Simulation summary

LAK + defect scattering theory predicts that off-center substitutional F at the Rh site in RhAl [No. 221] (remark: not checked against measurements; may not be converged with the cell's size) has a Δρ0/c in the dilute limit of 23.7 μΩ cm per at.%. rev-vdW-DF2 on r2SCAN+rVV10 geometries predicts that the reaction Si-O + H2 → Si-H + H-O of one molecule with one Si-O bond in HfSiO4 (amorphous) (attack at Si with 4 O nearest neighbors, breaking a typical 1.65 Å bond to O, which has 1 Si and 2 Hf neighbors and bond angles of 95° and 127° with that bond) (remark: barely checked against measurements; a learned potential made the glass; other bonds change too; probably about 0.2 eV too low, to judge by coupled cluster on molecules; the search is unsure in glasses with a metal; a higher saddle may lie on the way) has an energy of the transition state with respect to the separated reactants (free molecule and glass) of 2.61 eV and a barrier height from the molecule's lowest-energy configuration adjacent to the bond of 2.64 eV. PBE0-D3(BJ)/SMD//B3LYP-D4 predicts that the Si-O bond-breaking step in wet etching of a silylated oxide or low-k film by aqueous HF2⁻ (cluster model SiF3-OSi(CH3)3) (3 extra explicit H2O, [etchant] = 1 M, associative pathway) (remark: this method missed its lab check; no saddle was found, so a constrained structure stands in for it) has a free energy of the Si–F bond-forming transition state TS1 relative to the isolated reactants at 25 °C of 34.1 kJ/mol. ωB97X-D3(BJ) predicts that gaseous FeI2(CO) (name: carbonyldiiodoiron) has a Fe–I interatomic distance (central atom to ligand) of 2.480 Å, a Fe–C distance of 2.138 Å, a smallest ∠(C–Fe–I) of 104 degrees, a max. bond angle C-Fe-I of 105 degrees and a θ_I-Fe-I of 151 degrees. r2SCAN+rVV10 predicts that the band of the Si-C stretch of CH3 bonded to Si (mixed with the motion of the slab's own bonds; 8 modes per cell) on α-cristobalite SiO2(101) with 4.9 Si-CH3 per nm² (cell area 1.6 nm²) (remark: such values missed their lab check in r2SCAN+rVV10; less sure, as it couples to atoms that were held) has an intensity-weighted harmonic frequency ΣI_iω_i/ΣI_i of 772 cm-1 and a harmonic band position after H → D exchange of 696 cm-1. r2SCAN ΔSCF predicts that an O atom (bonded to 1 Si at 1.60 Å and 1 Ti at 1.88 Å with an angle of 142°; 1.9 Å into the amorphous SiO2 from the electrode's outer plane) in a stack of metal-insulator-metal stack (amorphous SiO2, TiN(001) electrodes, O excess of 1.7 atoms/nm²) (remark: atoms' shifts narrowly missed their lab check; one small model of the interface; the shift's zero is unsure by a few tenths of an eV) has a core-level shift (CLS) of O 1s from its mean binding energy in amorphous SiO2 between 3 and 5.5 Å from the metal of -2.22 eV. RPBE//r2SCAN+rVV10 gives the reaction O-H* + O-SiH2I* → (O)2SiH2* + HI (later ligand exchange; following O-H* + SiH2I2 → O-SiH2I* + HI; the grafted Si is bonded to one O of the surface) on (0001)-oriented α-Al2O3 with a hydroxylated surface, 15.3 bridge-bonded OH per nm² (1.37 nm² surface cell) (remark: r2SCAN+rVV10 missed its lab check on barriers; a lower path may exist; other bonds change too; the products lie above the transition state; the saddle covers only part of the step) an overall kinetic barrier for reaction and desorption (largest cumulative climb between any state and a later one) of 0.66 eV. PBEsol predicts that GaN (wurtzite), Sc content 50% of cation sites (σ = 0, single SQS configuration, Ga24Sc24N48) (remark: the same calculation in r2SCAN+rVV10 missed its lab check) has an in-plane optical dielectric constant (perpendicular to c) of 6.39 and an extraordinary component of the high-frequency dielectric tensor, E ∥ c of 6.72. B2GP-PLYP-D3(BJ)//ωB97X-D3(BJ) gives the CF3⁻ + CH3 channel of dissociative attachment to CH3CF3 in the gas phase (parent molecule: 1,1,1-trifluoroethane) (remark: not checked against measurements) a thermodynamic energy threshold E_thr at 0 K of 2.60 eV. rev-vdW-DF2 predicts that the dissociation of adsorbed CH2C(O)CHNCH into adsorbed CH2C(O)CHNC and H on Cu(111) (remark: not checked against measurements) has a ΔE_rxn (species adsorbed separately) of 0.16 eV. ωB97M(2)//PBE0-D3(BJ) gives the gas-phase reaction SiF3(NH2) → SiF2(NH2) + F a bond-breaking enthalpy at 298 K of 678.7 kJ/mol. HSE06-D3(BJ)//r2SCAN+rVV10 gives the reaction SiH3CH3(g) → SiH2CH3* + H* (dissociative adsorption) at the two atoms of one dimer (bare Si and bare Si) on clean Ge(001)-(2×1) capped with a single atomic layer of Si (2.56 nm² surface cell) (remark: not checked against measurements) an adsorption energy of the reactant before it reacts (negative values mean binding) of -0.71 eV and an E(product) − E(separated reactants) of -2.41 eV. r2SCAN predicts that an In atom (bonded to 6 O; 2.77 Å from the defect) at interstitial H (charge -1; as a hydroxyl; nearest metals Zn at 2.3 Å, In at 2.6 Å, In at 2.8 Å, Zn at 2.9 Å and In at 2.9 Å) in a-In–Ga–Zn–O with cation ratio In:Ga:Zn = 5:1:6 (remark: such values missed their lab check, which had only other elements; a learned potential made the glass; it may ionize in a larger cell; metals trap two of the electrons, and in HSE06 such forms are almost never as stable as charge +1) has a ¹¹⁵In quadrupole coupling C_Q (eQV_zz/h) of 240 MHz and a quadrupolar asymmetry of 0.80. PBE0-D3(BJ)//ωB97X-D3(BJ) predicts that the gas-phase abstraction Si2H6 + H → SiH3SiH2 + H2 has a heat of reaction ΔH at 298 K of -60.7 kJ/mol. r2SCAN-D4//ωB97X-D3(BJ) gives the gas-phase DI channel e⁻ + MoO2F → 2e⁻ + MoOF⁺ + O (remark: not checked against measurements) a thermodynamic energy threshold E_thr at 0 K of 15.10 eV. r2SCAN gives an In atom (bonded to 5 O; to 6 O without the defect; 2.41 Å from the defect) at interstitial H (charge -1; as a hydroxyl; nearest metals Ga at 2.3 Å, In at 2.4 Å, Ga at 2.4 Å, Ga at 2.6 Å and In at 3.0 Å) in a-InGaZnO4 (remark: such values missed their lab check, which had only other elements; a learned potential made the glass; metals trap two of the electrons, and in HSE06 such forms are almost never as stable as charge +1; includes a lasting rearrangement of the glass) a ¹¹⁵In quadrupole coupling C_Q (eQV_zz/h) of 172 MHz and a quadrupolar asymmetry of 0.61.